RPBE//r²SCAN+rVV10 run on Al2O3 (amorphous, F coverage 7.2 nm⁻²), etch step *AlF2 + *O + HF(g) + H2O(g) → *AlF2-F + *O-H + H2O(g), where F is shared with Al (HF splitting its H-F bond over AlF2 and O, with H2O as the proton's relay), Al site starting with two Al–F bonds (1.65, 1.72 Å) and two Al–O bonds (1.79, 1.82 Å), 1.11 nm² periodic cell (remark: not checked against measurements; one patch of a glass that a learned potential made; one site of one small amorphous model; other bonds change too; the surface is metastable, as it has a lower form) finished: reaction energy from separated reactants to separated products = -0.50 eV, ΔE_r for the most favorable site identified (isolated reactants → isolated products) = -1.47 eV, reaction energy from separated reactants to adsorbed products = -0.66 eV
r²SCAN on HSE06 geometries run on monoclinic zirconium(IV) oxide (P21/c, #14), Si-on-Zr substitution complexed with an Y-on-Zr substitution, charge 0, spin 1/2, about C1 symmetry, nucleus: Zr with 7 O at 2.05 to 2.31 Å, 2.12 Å from the atom with the most spin (remark: a lower, rearranged state exists; the isotropic part is numerically unsure by about 3 MHz; the isotropic part lacks core polarization; in a test radical the isotropic part was over 25% off the all-electron value) finished: ⁹¹Zr Fermi contact term A_iso = 16.9 MHz
r²SCAN+rVV10 run on cubic ordered Mg0.75Cd0.25Te (P-43m, #215), Nb-on-Cd substitution, chemically ordered alloy finished: Q_Bader(Nb), q = +2 = 1.38 e, Q_Bader(Nb), q = +1 = 1.24 e, Q_Bader(Nb), q = 0 = 1.03 e
LDA on PBEsol geometries run on orthorhombic dinickel silicide (Pnma, #62), Ni randomly substituted for Si, 6.2 per 100 lattice sites, i.e. 19% of the Si sublattice, ferromagnetic initialization finished: average local moment magnitude = 0.00 Bohr magnetons, largest absolute magnetic moment on any atom = 0.00 Bohr magnetons
TASK run on an O vacancy with added H near the interface of SiO2 on the polar faces of 4H-SiC, 5.0 Å into the amorphous SiO2 from interface 1, the Si face, (0001), of 4H-SiC against SiO2 (remark: one site in one model; the same calculation in HSE06 missed its lab check) finished: thermodynamic transition level ε(+1/0) relative to the 4H-SiC valence band maximum = 1.64 eV, thermodynamic transition level ε(0/-1) relative to the 4H-SiC valence band maximum = 2.78 eV
ωB97M-V/C-PCM//B3LYP-D4 run on the aqueous cleavage of the Si-N bond of Si(NH2)2-NH in the ring Si(NH2)2NH(SiH2NH)3 (a cluster model of silicon nitride) by F⁻, 3 further explicit waters, etchant at 1 mol/L, associative path (remark: this method missed its lab check) finished: reactant-complex free energy at 25 °C, referenced to the free reactants = 32.8 kJ/mol, ΔG‡(TS1) vs. separated reactants (Si–F formation, 25 °C) = 75.2 kJ/mol, relative free energy ΔG of the adduct IM1 at 25 °C (separated reactants taken as zero) = 36.6 kJ/mol, ΔG‡(TS2, H transfer) measured from the separated reactants at 25 °C = 86.0 kJ/mol, Gibbs free energy change from the separated reactants to the second intermediate, an adduct, at 25 °C = 82.2 kJ/mol, G(INT3, adduct) − G(separated reactants) at 25 °C = 82.6 kJ/mol
r2SCAN run on cubic elemental silicon (Fd-3m, #227), Ni_i at the undissociated 60° dislocation core, Burgers vector 1/2⟨110⟩, line along ⟨110⟩, glide plane (111), core structure: glide set, with a 5/7 ring and its core atoms paired along the line, one defect per 15.4 Å of line finished: nearest-neighbor distance of Ni in bulk, q = 0 = 2.29 angstrom, net charge on the nickel atom from Löwdin population analysis, for the bulk defect with total charge 0 = 0.51 e, bulk defect relaxation volume (q = 0) = 4.3 Å^3
RPBE//rev-vdW-DF2 run on step Co(CH3NC(CH3)NCH2)L* → CoL* + CH3NC(CH3)NCH2* (L = N,N'-dimethylacetamidinate) on Co/Si-terminated CoSi2(110), Me-amd: N,N'-dimethylacetamidinate (remark: this method puts whole depositions too far uphill) finished: ΔE of reaction with adsorbates at infinite separation = -2.91 eV